Compound & System & Theory & Remark & CN_eff(Ba) & Maximum Ba displacement from the ideal position [Å] & Average Ti bond length [Å] & d_min of Ti bonds [Å] & CN_eff(Ti) & Maximum Ti displacement from the ideal position [Å] \\
\hline
perovskite BaTiO3 with 2 Ca for Ba and 2 Zr for Ti in 8 formula units & one quasi-random cell, stress-free, space group Cm & r²SCAN+rVV10 & not checked against measurements; its symmetry isn't settled & 11.7 & 0.14 & 1.923 & 1.807 & 4.8 & 0.26 \\